PBE run on ClHKNa (I4̄m2, No. 119) (remark: doubtful: it includes the strain energy of another functional's geometry) finished: E_mix (ref. NaKCl₂ and NaKH₂, both P4/mmm) = 28.82 meV/atom
RPBE run on Cl₃HK₂Na₂ (I4/mmm, No. 139) (remark: doubtful: the cell and its end members may not have kept one structure) finished: E_mix (ref. NaKCl₂ and NaKH₂, both P4/mmm) = 20.63 meV/atom